Calculated properties

* Al3RhIr2 (P4/mmm, No. 123): vdW-DF density of states within about 0.4 eV of the Fermi level 0.303 states/eV per atom
* Ru6CaP4 (P-6m2, No. 187), substitutional Se on the P site (9-fold site), substitution level 1/12: r2SCAN density of states within about 0.4 eV of the Fermi level 0.501 states/eV per atom